{"formula": "CF-type calcium monoaluminate", "case": "+3% (001) biaxial strain, out-of-plane dimension fixed", "xc": "PET-OMat-S (machine-learned potential)", "strain energy [meV per atom]": 21.68, "average in-plane stress (tensile positive) [GPa]": 11.04}